{"formula": "Ba2DySbO6", "sg": "Fm-3m", "xc": "GGA-PBEsol", "highest spin magnetic moment among all atomic sites [μ_B]": 4.819}
{"formula": "FeMn3P2", "sg": "Pm", "case": "chromium incorporated on the iron sublattice, 1/4 substitution", "xc": "r²SCAN+rVV10", "remark": "doubtful", "highest spin magnetic moment among all atomic sites [μ_B]": 3.674}
{"formula": "BaSrTe2", "sg": "R3m", "case": "Sb substituting for Te (site 2 of 2), 1 in 14", "xc": "mBEEF", "remark": "doubtful: differences from other cells or methods may come from unequal k-meshes, smearings or other settings", "highest spin magnetic moment among all atomic sites [μ_B]": 0.269}
{"formula": "CoCuNiTi (110) surface", "sg": "P4mm", "case": "slab thickness = 4.2 Å", "xc": "AM05", "remark": "doubtful", "highest spin magnetic moment among all atomic sites [μ_B]": 0.002}
{"formula": "Ir2O6Y", "sg": "P-31m", "xc": "HSE06", "remark": "not the ground state", "highest spin magnetic moment among all atomic sites [μ_B]": 0.762}
{"formula": "normal spinel nickel aluminate", "case": "molybdenum incorporated on the nickel sublattice, 1/4 substitution", "xc": "GGA-PBEsol", "remark": "doubtful: differences from other cells or methods may come from unequal k-meshes, smearings or other settings", "highest spin magnetic moment among all atomic sites [μ_B]": 1.252}
{"formula": "F6MoZn (11-20) surface", "sg": "R-3", "case": "slab thickness = 10.4 Å", "xc": "HSE12s", "highest spin magnetic moment among all atomic sites [μ_B]": 1.287}
{"formula": "AlBi2FeO6", "sg": "R-3", "xc": "r²SCAN", "remark": "not the ground state", "highest spin magnetic moment among all atomic sites [μ_B]": 4.066}
{"formula": "I6Na2Re", "sg": "P-31m", "xc": "GGA-PBEsol", "remark": "not the ground state", "highest spin magnetic moment among all atomic sites [μ_B]": 2.519}
{"formula": "AsCrTe", "sg": "P2_13", "xc": "r²SCAN+rVV10", "highest spin magnetic moment among all atomic sites [μ_B]": 3.126}
{"formula": "PRbS3", "sg": "Immm", "case": "tin incorporated on the phosphorus sublattice, 1/8 substitution", "xc": "HLE17", "highest spin magnetic moment among all atomic sites [μ_B]": 0.152}
{"formula": "Cr2NiO6Ti", "sg": "R3", "xc": "r²SCAN", "highest spin magnetic moment among all atomic sites [μ_B]": 2.590}